Br|Ge1Si1|H with 24×10¹² electrons per cm²
functional: our DFT code (LDA, rigid bands)
Stark shift of the gap: 37 meV
gate voltage: 1.24 V
capacitance-equivalent thickness: 1.39 nm

Sn2GeN4 [Fd-3m]
functional: r2SCAN+rVV10
density: 7.27 g/cm³
energy above competing phases: 106 meV/atom
cohesive energy: 4.30 eV/atom

Mg₂Pt [I4/mmm]
functional: DFT-r2SCAN
net magnetic moment: 0.00 μB/atom

Rh₂FeIn [Fm3̄m]
functional: DFT-r2SCAN
volume: 14.9 Å³/atom

ZnGa₂O₄ spinel
functional: G0W0 with the Bethe-Salpeter equation (from r2SCAN)
energy of the lowest direct exciton by G0W0 and the Bethe-Salpeter equation: 5.00 eV
computed binding energy of the exciton that the optical gap counts: 0.23 eV

CdCl2 [I41/amd]
functional: r2SCAN+D4
density: 3.88 g/cm³
energy above competing phases: 46 meV/atom
experiment: CdCl2 (rhombohedral, R-3m): density = 4.08 g/cm³ (298 K)

Si: silicon with 1 P added and 3 Si removed, in charge state −1, structure b8df71
functional: our DFT code (PBEsol)
energy from the start: 0.63 eV

KBeSb [P63/mmc]
functional: r2SCAN+rVV10
volume: 27.2 Å³/atom

BaSrIr₄ [F4̄3m]
functional: DFT-PBE
volume: 20.0 Å³/atom

BaAlSi [P63/mmc]
functional: r2SCAN+rVV10
density: 3.87 g/cm³
energy above competing phases: -40 meV/atom
cohesive energy: 4.08 eV/atom
states at Fermi level: 0.45 per eV per atom

delafossite CuRhO₂
functional: DFT-r2SCAN
density: 7.04 g/cm³
energy above competing phases: -36 meV/atom
cohesive energy: 4.56 eV/atom

half-Heusler LiMgBi [F4̄3m]
functional: DFT-HSE06
computed band gap: 0.71 eV
experiment: band gap = 0.4 eV (antifluorite type)

TiN electrode on 2.75-nm-thick HfO₂ and 0.4-nm-thick SiO₂ with 1 Sc and 1 Y atoms in the capping plane plus 3 oxygen-plane and 4 contact-plane vacancies
functional: DFT-PBEsol
work of separation: 7.93 J/m²

Ti₃Nb₂Sn₃ [P6₃/mcm]
functional: DFT-r2SCAN
net magnetic moment: 0.00 μB/atom

CaHgO₂ [R3̄m]
functional: DFT-r2SCAN
density: 6.56 g/cm³
energy above competing phases: -110 meV/atom
cohesive energy: 3.98 eV/atom

NiCuP [F4̄3m]
functional: DFT-r2SCAN
volume: 12.5 Å³/atom

Ba₃Sc₄Sn₄ [I4/mmm]
functional: DFT-r2SCAN
volume: 33.0 Å³/atom

CsBaPtAu [P2₁/m]
functional: DFT-PBE
volume: 35.9 Å³/atom

recoiling indium atom in −0.5%-strained InAs
functional: DFT-PBEsol
energy of the Frenkel pair: 3.48 eV

+1% strained F–Si(O)–CH₂–Si–Br dimer structure
functional: DFT-PBE
strain and crowding energy: 1.17 eV per dimer
ionisation energy: 5.35 eV

Li₂Al₂CO₂ [R3̄m]
functional: DFT-r2SCAN
density: 2.67 g/cm³
energy above competing phases: 88 meV/atom
cohesive energy: 5.08 eV/atom

Tl₂AlF₅ [P4/mmm]
functional: r2SCAN+rVV10
density: 6.24 g/cm³
energy above competing phases: 25 meV/atom
cohesive energy: 4.54 eV/atom

WSe₂:Nb ([Nb] = 10^19 cm⁻³, growth temperature 1000 °C, anion share 0.7)
functional: HSE06 defect energies with mass action
remark: in holes, at the solubility limit
log10 of the doping limit per cm³: 20.96

(011)-oriented ZrAsS surface [Immm]
functional: DFT-r2SCAN
work function: 4.98 eV

rutile-type FeO₂
functional: DFT-HSE06
computed least direct gap: 2.31 eV

ZrCuAs₂ [P4/nmm]
functional: DFT-r2SCAN
formation energy: -0.68 eV/atom

PbBiTcO₇ [P3̄]
functional: r2SCAN+rVV10
volume: 16.7 Å³/atom

SrCu₂GeS₄ [I222]
functional: DFT-r2SCAN
density: 4.10 g/cm³
experiment: SrCu2GeS4 (trigonal): density = 4 g/cm³ (directly measured density)

(101̄0)-oriented LaNi₂Cu₃ surface [P6/mmm], non-spin-polarized
functional: DFT-r2SCAN
surface energy: 1.56 J/m2

annealed Al-doped Ge (Al content 10^18.1 cm⁻³, growth temperature 650 °C, hydrogen pressure during growth 10^−1 bar, annealing temperature 300 °C)
functional: VASP (PBEsol with hybrid band edges)
log10 of the holes per cm³: 18.10

(113̄)-oriented Mo₂N₃ surface [C2/m]
functional: DFT-r2SCAN
surface energy: 2.44 J/m2

KVO3·H2O [Pna21]
functional: DFT-r2SCAN
volume: 12.5 Å³/atom